DFT-LDA run on ordered W0.5Mo0.5O3 in P4/nmm finished: mean atomic volume = 13.6 Å^3/atom